First-principles data

DFT (r2SCAN) predicts that AgPtO3 (space group R-3) has a ħω_p of 1.75 eV, a √⟨v_F²⟩ of 1.79 ×10⁵ m/s, a ρλ of 30.3 ×10⁻¹⁶ Ω m², a min. plasma freq. of 1.34 eV, a maximum plasma frequency of 1.92 eV and a ρλ product along the best axis of 25.8 ×10⁻¹⁶ Ω m². DFT (r2SCAN) predicts that Ir3S4 (space group C2/m) has a D(EF) of 0.16 per eV per atom.